DFT results

1. substrate-free ZrO2 film 8 cation layers thick, cut parallel to the (-101) plane of the monoclinic P21/c crystal, with 4 H2O taken up on each face per 35 Å² cell: one-shot HSE06 on r²SCAN+rVV10 orbitals and geometries (remark: not checked against measurements; some molecules are loosely bound and turn easily; sensitive to the arrangement of H) change in ionisation energy from the bare film (from the bulk band edge, mean of both faces) 0.33 eV
2. free-standing (100) slab of polar orthorhombic (Pca21) HfO2 with 6 cation layers, polar axis c, with 2 H2O taken up on each face per 25 Å² cell: r²SCAN+rVV10 (remark: not checked against measurements; the bare film is only metastable; sensitive to the arrangement of H) change in ionisation energy from the bare film (from the bulk band edge, mean of both faces) -1.81 eV
3. a free-standing (0001) film of 4 cation layers cut from hexagonal (P-3m1) La2O3, indexed on a 3.9 × 3.9 × 6.1 Å cell, 2×2 cell, with 1 NH3 taken up on each face per 53 Å² cell: one-shot HSE06 on r²SCAN+rVV10 orbitals and geometries (remark: not checked against measurements; sensitive to the arrangement of H) change in ionisation energy from the bare film (from the bulk band edge, mean of both faces) -1.11 eV